{"formula": "amorphous 5:1:6 indium-gallium-zinc oxide", "case": "O atom (neighbours Zn at 1.88 Å (which has 3 O), In at 2.04 Å (3 O), In at 2.15 Å (6 O); 2.84 Å from the defect) at an O vacancy holding one H (charge 0; as H on metal; the missing O was bonded to 1 In, 1 Ga and 1 Zn; nearest metals Ga at 2.0 Å, In at 2.1 Å, Zn at 2.5 Å, Zn at 3.3 Å and Zn at 3.7 Å)", "xc": "HSE06 on r²SCAN geometries", "remark": "a learned potential made the glass; it may ionize in a larger cell; this form is never the stable one in HSE06", "l = 0 component of the spin population in the atom's PAW augmentation sphere [electrons]": 0.003, "spin-up minus spin-down p occupancy of the atom's PAW sphere [electrons]": 0.055}
{"formula": "clean monoclinic ZrO2(-111) surface", "case": "Ti atom (bonded to 4 Cl, and to O of the surface) of intact adsorbed TiCl4, areal coverage of 0.75 per square nanometer", "xc": "r²SCAN ΔSCF on r²SCAN+rVV10 geometries", "remark": "not checked against measurements; less sure, as electrons probably drifted into a level that the hole pulls down; less sure for a transition metal in a compound", "ΔBE(Ti 2p3/2) vs. gas-phase TiCl4 (reference Ti bonded to 4 Cl) [eV]": -1.76, "electronic relaxation part of the titanium 2p3/2 XPS shift, referenced to Ti attached to 4 Cl in TiCl4 vapour [eV]": -1.50}
{"formula": "first reaction intermediate in the scission of the Si–N linkage of Si(CH3)2(NH2)–NHSiH3 (modelling SiCN) by H3PO4 assisted by H3O⁺ in water", "case": "3 further explicit waters, etchant at 1 mol/L, its parts already together, associative path; at this point: adduct", "xc": "B3LYP-D4/C-PCM", "Si-N bond distance (bond to the leaving group) [Å]": 1.760, "new Si–O bond length [Å]": 1.931, "entering group–reaction centre–leaving group bond angle [deg]": 85}
{"formula": "hexagonal La2O3", "case": "zinc atom occupying a lanthanum lattice site (Zn(La)), charge +2, spin 3/2, about C3v symmetry, nucleus: La with 7 O at 2.34 to 2.76 Å, 2.75 Å from the atom with the most spin, mean of 3 alike", "xc": "r²SCAN on HSE06 geometries", "remark": "a lower, rearranged state exists; the ground state is unsure", "spin density integrated over the atom's Voronoi cell [electrons]": -0.012}
{"formula": "free-standing (001) slab of monoclinic (P21/c) Hf0.5Zr0.5O2 with 2 cation layers", "case": "Hf and Zr alternating plane by plane, 2 surface O swapped for 2 F apiece on each side of a cell of area 27 Å²", "xc": "HSE06 on r²SCAN+rVV10 geometries", "remark": "not checked against measurements; the bare film is only metastable", "reaction energy ΔEr of the pristine film with HF, releasing H2O, per O replaced by 2 F (negative if favourable) [eV]": -2.300, "ionization energy shift with respect to the bare film (referenced to the bulk band edge, average of both faces) [eV]": 2.42}
{"formula": "[Hf(C3H2O4)2(OH)(H2O)2]− in water", "case": "pentagonal bipyramidal, singlet, ligand bound by 4 carboxyl O; ligand, in any protonation state: malonate", "xc": "ωB97M-V/SMD//B3LYP-D4 with no outer waters", "ε_HOMO [eV]": -9.996, "energy of the lowest unoccupied molecular orbital (which may be diffuse) [eV]": 0.688, "continuum solvation free energy ΔG_solv [kJ/mol]": -332.1, "μ (center-of-mass origin) [D]": 11.10}
{"formula": "H/Si(111) at a coverage of one H on every top-layer Si atom", "case": "etch step H2O2(g) → H2O (near the surface, with no covalent bond to it) + O (on a further Si), with the surface's Si-Si parted, and Si-H formed (the first reaction of H2O2 near the Si-Si back bond of (*Si)3Si(OH)), 1.15 nm² surface cell", "xc": "rev-vdW-DF2//r²SCAN+rVV10", "remark": "r2SCAN+rVV10 missed its lab check on barriers; another bond may react more easily", "activation energy Ea with respect to the adsorbed reactant state [eV]": 0.57, "barrier height relative to the separated reactants [eV]": 0.15, "reverse barrier [eV]": 3.30}
{"formula": "amorphous Ta2O5 with 4.7 OH per nm²", "case": "reaction O-H* + O-Ta(NtBu)(NEt2)2* → (O)2Ta(NtBu)(NEt2)* + HNEt2 (later ligand exchange; following O-H* + Ta(NtBu)(NEt2)3 → O-Ta(NtBu)(NEt2)2* + HNEt2; the grafted Ta is bonded to one O of the surface), 1.27 nm² cell", "xc": "r²SCAN+rVV10", "remark": "this method missed its lab check on barriers; may be largely strain; one patch of a glass that a learned potential made; other bonds change too; the starting surface has a lower form", "activation energy Ea [eV]": 0.52, "Ea,rev (from adsorbed products) [eV]": 0.83, "effective energy barrier including the desorption step (largest climb from any state to any later state) [eV]": 0.64}
{"formula": "Si vacancy with added H near the interface of SiO2 on 4H-SiC(11-20)", "case": "4H-SiC side, 2.3 Å from interface no. 1", "xc": "DFT-HSE06", "remark": "one site in one model; the passivant doesn't stay bonded at the defect; the defect moves or rebonds away from this site; its rebonding leaves an atom further out short of a bond; its depth differs with its charge", "net spin magnetic moment in charge state 0 [μ_B]": 1, "nearest-neighbor distance of the H atom, to O, charge state 0 [Å]": 0.971, "partial charge of the hydrogen atom from intrinsic atomic orbitals, charge state 0 [e]": 0.39, "peak single-atom spin from Hirshfeld population analysis, on C, in the 0 charge state [μ_B]": 0.46}
{"formula": "As diffusion along the Σ5(310)[001] STGB in fcc Rh", "xc": "DFT-r2SCAN", "remark": "this method missed its lab check", "relative stability of substitutional As (energy above the lowest-energy As state there) [eV]": 0.00, "E(As_Rh + V_Rh pair) − E(most stable As state there) [eV]": 0.93, "relative stability of the As interstitial/interstitialcy (energy above the lowest-energy As state there) [eV]": 0.30}
{"formula": "TiN", "sg": "Fm-3m", "case": "ordered alloy with vanadium at a site fraction x = 1/8 on the titanium sublattice, neutral Ti7VN8 cell of symmetry Fm-3m, in tension along [100], other stresses relaxed", "xc": "DFT-r2SCAN", "true stress σ at a tensile strain of 15% [GPa]": 34.0, "true stress σ at a tensile strain of 17.5% [GPa]": 33.4, "true stress σ at a tensile strain of 20% [GPa]": 32.2}
{"formula": "otherwise H-covered 4H-SiC(000-1)", "case": "reaction BH3(g) → BH2* + H* (dissociative adsorption) at two neighbouring top atoms (bare C and bare C), 0.98 nm² surface cell", "xc": "HSE06-D3(BJ)//r²SCAN+rVV10", "remark": "not checked against measurements; its electronic state is in doubt", "E_ads before reaction (negative = bound) [eV]": -1.09}
{"formula": "amorphous 5:1:3 indium-gallium-zinc oxide", "case": "In atom (bonded to 5 O; 3.99 Å from the defect) (the higher in coupling of 2 such) at an O vacancy holding two H (charge 0; as two H on metals; the missing O was bonded to 2 In and 2 Zn; nearest metals In at 2.1 Å, Zn at 2.3 Å, In at 2.4 Å, Zn at 2.6 Å and Zn at 3.7 Å)", "xc": "DFT-r2SCAN", "remark": "such values missed their lab check, which had only other elements; a learned potential made the glass; the sign means little, as η is near 1", "indium-115 quadrupolar coupling C_Q [MHz]": 223, "asymmetry parameter η of the electric field gradient tensor": 0.94}
{"formula": "an O dangling bond (backed by one Si) with added H near the interface of amorphous SiO2 on monolayer MoS2", "case": "1.1 Å into the amorphous SiO2 from interface 1", "xc": "HISS", "remark": "one site in one model; a lower structure may be missing; the same calculation in HSE06 missed its lab check", "energy of the passivation reaction with H2 molecules as the atom reservoir, Fermi level at the mid-gap of monolayer MoS2, exothermic < 0 [eV]": -2.36}
{"formula": "intermediate structure in the gas-phase conversion of Pt(CH3)2 and SiHCl3 into PtH(SiCl3)(CH3)2 by oxidative addition", "case": "S = 0, new bonds formed and old bonds not yet broken", "xc": "ωB97M-V//ωB97X-D3(BJ)", "remark": "not checked against measurements", "enthalpy relative to the separated reactants at 298 K [kJ/mol]": -97.7}
{"formula": "the reaction Ru(Me-amd)2(CO)2* + O* → Ru(Me-amd)(CO)2* + CH3NC(CH3)(O)NCH3* on Ru(10-15) precovered with 5.9 O per nm²", "case": "1.69 nm² cell, Me-amd: N,N'-dimethylacetamidinate", "xc": "RPBE//rev-vdW-DF2", "remark": "the layer rearranges into a higher form than its reference, and a lower one may exist; the search may have missed a lower arrangement of the layer; the path's real top is probably higher; only an estimate, as no saddle converged; it binds differently on the clean surface; the clean surface's cell may differ in width; the clean surface's value is doubtful", "ETS(covered) − ETS(clean), both relative to the gas phase [eV]": 1.88}
{"formula": "pristine Mo(110)", "case": "one impact of a neutral 75 eV Ar atom, normal incidence, aimed 0.1 Å from the topmost Mo atom, impact parameters 0.10 Å to top-layer Mo and 1.47 Å to Mo lying 2.1 Å below the top, slab temperature 0 K, depth measured from the topmost host atom (negative above it)", "xc": "r²SCAN molecular dynamics", "remark": "one trajectory, not a mean", "potential energy gained by the system at time 682.9 fs [eV]": 12.15}
{"formula": "the aqueous cleavage of the Ge-H bond of GeH(SiH3)2-H (a cluster model of SiGe) by OH⁻ with N(CH3)4⁺", "case": "3 further explicit waters, etchant at 1 mol/L, its parts already together, direct path with no adduct", "xc": "r²SCAN-D4/SMD//B3LYP-D4", "remark": "this method missed its lab check", "ΔG of the reactant complex vs. separated reactants (25 °C) [kJ/mol]": 27.7, "relative free energy of the post-cleavage intermediate carrying a new group on its center (25 °C, sum of isolated reactants set to zero) [kJ/mol]": 106.3, "TS2 free energy referenced to the free reactants (H-transfer step, T = 25 °C) [kJ/mol]": 100.8, "relative free energy of the product complex (PC) at 25 °C, with the sum of the isolated reactants set to zero [kJ/mol]": 14.1}
{"formula": "OH-terminated amorphous InGaZnO4 (6.9 OH nm⁻²)", "case": "band of the bend of OH bonded to Ga and In (the higher in wavenumber of 2 such; one mode per cell) at the reacting site before the step O-H* + O-SiMe2(NMe2)* → (O)2SiMe2* + HNMe2 (earlier: SiMe2(NMe2)2 binds at O-H and loses NMe2 as HNMe2), cell area 1.2 nm²", "xc": "r²SCAN+rVV10", "remark": "such values missed their lab check in r2SCAN+rVV10; one small patch, and a learned potential made the glass", "harmonic frequency [1/cm]": 1317, "harmonic vibrational frequency upon H-to-D isotopic substitution [1/cm]": 957}
{"formula": "SiH3CH3* → SiH2CH3* + H* reaction on CH3-precovered (8.2 CH3/nm²) RuSi(110) of CsCl type with Ru/Si termination", "case": "surface cell area 0.97 nm²", "xc": "harmonic transition-state theory on RPBE//rev-vdW-DF2", "remark": "the surface itself rearranges; the layer rearranges into a higher form than its reference, and a lower one may exist; the reactant is unbound in this method, so this means little", "log₁₀ of the forward rate constant kf (s⁻¹) at 200 °C": 9.9, "log₁₀ of the forward rate constant kf (s⁻¹) at 300 °C": 10.5, "log₁₀ of the forward rate constant kf (s⁻¹) at 400 °C": 10.9}
{"formula": "amorphous 1:3:6 indium-gallium-zinc oxide", "case": "Zn atom (neighbours O at 1.95, 1.97, 2.00 and 2.01 Å; nearest metal Zn at 2.75 Å), defect-free, melt-quenched sample 6", "xc": "HSE06 ΔSCF on r²SCAN geometries", "remark": "not checked against measurements; a learned potential made the glass", "Zn 2p core-level shift (CLS) from the mean Zn binding energy in the pristine film [eV]": 0.07}
{"formula": "the gas-phase reaction MoCl5(AsH3) → MoCl5 + AsH3", "xc": "a collision-limit estimate on r²SCAN-D4//PBE0-D3(BJ)", "remark": "not checked against measurements; at the collision or kT/h limit", "upper-bound log10 k(p→∞) at 200 °C, with k in s⁻¹": 13.0}
{"formula": "the gas-phase dissociative ionization e⁻ + MoO2(NH2)(iPr-amd) → MoO2(iPr-amd) + NH2⁺ + 2 e⁻", "case": "iPr-amd: N,N'-diisopropylacetamidinato", "xc": "ωB97M-V//ωB97X-D3(BJ)", "remark": "not checked against measurements", "0 K thermochemical threshold energy [eV]": 13.78}
{"formula": "amorphous Ga-Zn-O with Ga:Zn = 2:1", "case": "O atom (bonded to 2 Ga and 1 Zn; 3.57 Å from the defect) at an O vacancy (charge +2; the missing O was bonded to 2 Ga and 1 Zn; nearest metals Ga at 1.9 Å, Ga at 2.2 Å, Zn at 2.5 Å, Ga at 3.4 Å and Ga at 3.5 Å)", "xc": "HSE06 on r²SCAN geometries", "remark": "such values missed their lab check; a learned potential made the glass", "electric quadrupole coupling constant C_Q of the O-17 nucleus [MHz]": 5.57}